[r2SCAN+D3(BJ)] AuGaSeTe (P6̄m2): density = 6.956 g/cm³, mean distance to the nearest neighbour = 2.542 Å, lattice constant a = 4.047 Å, lattice constant c = 15.93 Å, mean distance from the Au site to its 4 nearest neighbours = 2.633 Å
[PBEsol] MoPt₃ (Pm3̄m), ε_biax = -0.75% in the (001) plane: density = 18.86 g/cm³, mean distance to the nearest neighbour = 2.753 Å, shortest distance from Pt to its first shell of neighbours = 2.753 Å, longest distance from Pt to its first shell of neighbours = 2.775 Å, strain normal to the (001) plane = 0.880 %